First-principles data

Crystal; System; Method; Remark; Transition level above valence band of 4H-SiC (+2/+1) [eV]; Transition level below conduction band of 4H-SiC (+2/+1) [eV]; Transition level above valence band of amorphous SiO2 (+2/+1) [eV]; Transition level below conduction band of amorphous SiO2 (+2/+1) [eV]
V_O near the SiO2/4H-SiC interface, polar (0001) and (000-1) faces; 0.9 Å inside the amorphous SiO2 layer from interface 1, which it forms with the Si face ((0001)) of 4H-SiC, at a site with 2 bonds to Si; hybrid DFT (HSE06); "one site in one model; a metastable level; this method missed its lab check"; 0.94; 2.19; 3.16; 4.31